First-principles data

[spin-polarized r²SCAN+rVV10 on geometries relaxed without spin] short-circuited IrO2(100)/Hf0.5Zr0.5O2(001)/IrO2(100) capacitor with a polar Pca2_1 film and O-terminated electrodes, 8 cation planes thick, ordered alloy, rutile IrO2 strained to fit the film, abrupt single-domain model, polarization counted from cubic fluorite, with 1/2 O removed for each outermost cation at its top interface, at the bottom electrode (remark: the same calculation in r2SCAN+rVV10 missed its lab check; an electrode reconstructed; includes any change in the interface's bonding): electron barrier with polarization pointing away from the electrode minus that with it pointing toward the electrode = 2.19 eV
[spin-polarized r²SCAN+rVV10 on geometries relaxed without spin] short-circuited TiN(111)/Hf0.5Zr0.5O2(001)/TiN(111) capacitor with a polar Pca2_1 film and Ti-terminated electrodes, 8 cation planes thick, ordered alloy, rock-salt TiN strained to fit the film, abrupt single-domain model, polarization counted from cubic fluorite, with Nb in place of the metal of the electrode's first plane at its top interface, at the bottom electrode (remark: the same calculation in r2SCAN+rVV10 missed its lab check; includes any change in the interface's bonding): electron barrier with polarization pointing away from the electrode minus that with it pointing toward the electrode = 0.61 eV